- Ba2PbTiO6 (space group Fm-3m), +3% biaxial strain in the (001) plane, other dimensions held: GLLB-SC (remark: doubtful) hole mass (harmonic mean over directions) 1.518 m_e
- Cs3MoO3H3 (space group R3): HSE computed band gap 4.1 eV